Compound & Symmetry & Case & Functional & Typical P–P nearest-neighbor distance [Å] & Typical nearest-neighbor distance from P to Al [Å] & Typical nearest-neighbor distance from P to Ru [Å] & Typical Al–Al nearest-neighbor distance [Å] & Typical nearest-neighbor distance from Al to Ru [Å] & Typical Ru–Ru nearest-neighbor distance [Å] \\
\hline
RuAl & Pm-3m, #221 & random substitution of aluminum by phosphorus, 6.1 per 100 lattice sites, or 12% of the Al sites & DFT (PBEsol) & 3.81 & 2.95 & 2.42 & 2.90 & 2.54 & 2.87 \\